{"compound": "IGZO (InGaZnO4)", "space_group": "P2/m", "system": "Zn_Ga–Zn_Ga, Ga and Zn ordered in rows, charge +1, spin 3/2, about Cs symmetry, nucleus: O with 1 Ga at 1.92 Å and 2 Zn at 2.04 to 2.07 Å, 3.48 Å from the atom with the most spin, mean of 2 alike", "method": "DD-PBE0 on HSE06 geometries", "¹⁷O isotropic hyperfine coupling constant [MHz]": -16.8, "¹⁷O anisotropic hfi parameter (A∥ − a)/2 [MHz]": -38.3, "quadrupolar coupling constant χ of oxygen-17 [MHz]": -11.5, "atomic spin population (Voronoi partitioning) [electrons]": 0.743}
{"compound": "methylated amorphous SiO2 (a model of SiOCH), with 2.8 Si-CH3 and 1.4 OH per nm²", "system": "inhibitor layer of phenol (bound by phenol → C6H5O* + H*, opening a bond of the surface), 1.45 nm² cell", "method": "ωB97M-V//r2SCAN+rVV10", "remark": "r2SCAN+rVV10 missed its lab check on layers' densities and losses; one patch of a glass that a learned potential made; the slab may have a lower form; this layer may not form", "reaction energy per added molecule from 0 to 0.7 per nm² [eV]": -0.97, "reaction energy per added molecule from 0.7 to 1.4 per nm² [eV]": -0.72, "reaction energy per added molecule from 1.4 to 2.1 per nm² [eV]": -1.18, "reaction energy per added molecule from 2.1 to 2.8 per nm² [eV]": -0.56, "reaction energy per added molecule from 2.8 to 3.4 per nm² [eV]": -0.76}